DFT results

Cs2PbGeIBr5 (I4mm, no. 107) by PBE (remark: doubtful: it includes the strain energy of another functional's geometry) -> mixing energy relative to Cs2PbGeI6 and Cs2PbGeBr6 in the Fm-3m structure 3.188 meV/atom
Cs2PbGeI2Br4 (I4/mmm, no. 139) by PET-OMat-S (machine-learned potential) (remark: doubtful: the cell and its end members may not have kept one structure) -> mixing energy relative to Cs2PbGeI6 and Cs2PbGeBr6 in the Fm-3m structure 5.700 meV/atom